According to r2SCAN+rVV10, germanium incorporated on the indium sublattice (GeIn) in SnInBaH (space group P3m1) (1 out of 9) (remark: doubtful) has a substitution energy of 0.77 eV.
At the MACE-MPA-0+D3(BJ) (machine-learned potential) level, Li substituting for S (site 1 of 3) in ZrS3 (space group P21/m) (1 in 24) shows a substitution energy of -0.66 eV.